diamond-cubic Ge (space group Fd-3m), S on Ge's site, neutral by GGA-PBEsol (remark: rough, as its electronic state depends on the k-points; the host's gap nearly or wholly closes in this functional; the force constants are rough) → stretching force constant between S and Ge (the 4 nearest Ge) 1.8 eV/Å²